DFT results

Within HSE06 on r2SCAN geometries, a Ga atom (bonded to 4 O; 3.85 Å from the defect) at interstitial H (charge +1; as a hydroxyl; nearest metals Zn at 2.3 Å, In at 2.5 Å, Zn at 2.8 Å, In at 2.9 Å and Zn at 3.1 Å) in melt-quenched amorphous InGaZnO4 (quench rate 270 K/ps) (remark: such values missed their lab check; a learned potential made the glass) is found to have a gallium-71 quadrupolar coupling C_Q of 13.2 MHz.